Simulation summary

r2SCAN meta-GGA run on amorphous InGaZnO4 quenched at 3 K/ps, Ga atom (with a share of the trapped electrons; neighbours O at 1.89, 1.95 and 1.95 Å; nearest metal In at 2.66 Å; 1.56 Å from the defect) at an O vacancy holding one H (charge -1; as H on metal; the missing O was bonded to 1 In, 1 Ga and 1 Zn; nearest metals Ga at 1.6 Å, In at 1.9 Å, Zn at 1.9 Å, Ga at 3.2 Å and In at 3.5 Å) (remark: not checked against measurements; a learned potential made the glass; metals trap two of the electrons, and in HSE06 such forms are almost never as stable as charge +1; includes a lasting rearrangement of the glass; without the cell's charged background, about 0.2 eV higher per unit of positive charge; with the core hole its sign may differ) finished: initial-state chemical shift of the Ga 1s binding energy from its mean in the defect-free film = 0.48 eV, initial-state Ga 1s core-level binding energy shift relative to the same atom in the defect-free structure = 0.59 eV
r2SCAN meta-GGA run on amorphous Ga-Zn-O with Ga:Zn = 1:1, Ga atom (neighbours O at 1.85, 1.85 and 1.92 Å; H at 1.54 Å; nearest metal Ga at 3.08 Å; 1.54 Å from the defect) at an O vacancy holding two H (charge 0; as two H on metals; the missing O was bonded to 2 Ga and 1 Zn; nearest metals Ga at 1.7 Å, Ga at 2.9 Å, Ga at 3.1 Å, Zn at 3.6 Å and Ga at 3.7 Å) (remark: not checked against measurements; a learned potential made the glass; includes a lasting rearrangement of the glass; with the core hole its sign may differ) finished: initial-state chemical shift of the Ga 1s binding energy from its mean in the defect-free film = -0.12 eV, initial-state Ga 1s core-level binding energy shift relative to the same atom in the defect-free structure = -0.17 eV
r2SCAN meta-GGA run on amorphous In-Ga-Zn oxide (In:Ga:Zn = 1:4:1), Ga atom (bonded to 4 O; 2.34 Å from the defect) at interstitial H (charge +1; as a hydroxyl; nearest metals Ga at 2.3 Å, In at 2.8 Å, Ga at 3.0 Å, Zn at 3.1 Å and Ga at 3.2 Å) (remark: not checked against measurements; a learned potential made the glass; includes a lasting rearrangement of the glass; without the cell's charged background, about 0.2 eV higher per unit of positive charge; with the core hole its sign may differ) finished: initial-state chemical shift of the Ga 1s binding energy from its mean in the defect-free film = -0.05 eV, initial-state Ga 1s core-level binding energy shift relative to the same atom in the defect-free structure = 0.23 eV
r2SCAN meta-GGA run on a-In–Ga–Zn–O with cation ratio In:Ga:Zn = 1:3:2, Ga atom (neighbours O at 1.86, 1.89 and 1.94 Å; H at 1.57 Å; nearest metal Ga at 2.78 Å; 1.57 Å from the defect) at an O vacancy holding one H (charge +1; as H on metal; the missing O was bonded to 2 Ga and 1 Zn; nearest metals Ga at 1.8 Å, Zn at 2.0 Å, Ga at 2.8 Å, Zn at 3.3 Å and Ga at 3.5 Å) (remark: not checked against measurements; a learned potential made the glass; includes a lasting rearrangement of the glass; without the cell's charged background, about 0.2 eV higher per unit of positive charge; with the core hole its sign may differ) finished: initial-state chemical shift of the Ga 1s binding energy from its mean in the defect-free film = 0.41 eV, initial-state Ga 1s core-level binding energy shift relative to the same atom in the defect-free structure = 0.01 eV
r2SCAN meta-GGA run on amorphous In-Ga-Zn oxide (In:Ga:Zn = 2:3:1), Ga atom (bonded to 5 O; to 4 O without the defect; 3.99 Å from the defect) at an O vacancy (charge +2; the missing O was bonded to 1 In and 2 Ga; nearest metals Ga at 1.9 Å, Ga at 2.3 Å, In at 2.5 Å, In at 3.0 Å and Ga at 3.2 Å) (remark: not checked against measurements; a learned potential made the glass; without the cell's charged background, about 0.2 eV higher per unit of positive charge; with the core hole its sign may differ) finished: initial-state chemical shift of the Ga 1s binding energy from its mean in the defect-free film = -0.06 eV, initial-state Ga 1s core-level binding energy shift relative to the same atom in the defect-free structure = -0.18 eV
r2SCAN meta-GGA run on amorphous Ga-Zn-O with Ga:Zn = 5:1, Ga atom (bonded to 4 O; 3.69 Å from the defect) at an O vacancy (charge +2; the missing O was bonded to 3 Ga; nearest metals Ga at 1.8 Å, Ga at 2.0 Å, Ga at 2.4 Å, Ga at 3.2 Å and Ga at 3.2 Å) (remark: not checked against measurements; a learned potential made the glass; without the cell's charged background, about 0.2 eV higher per unit of positive charge; with the core hole its sign may differ) finished: initial-state chemical shift of the Ga 1s binding energy from its mean in the defect-free film = 0.31 eV, initial-state Ga 1s core-level binding energy shift relative to the same atom in the defect-free structure = 0.14 eV